{"formula": "η-Ti3N2", "sg": "R-3m", "xc": "r2SCAN+rVV10", "theoretical band gap E_g [eV]": 0.00}
{"formula": "Sr2 Y1", "sg": "I4/mmm", "xc": "LDA", "theoretical band gap E_g [eV]": 0.00}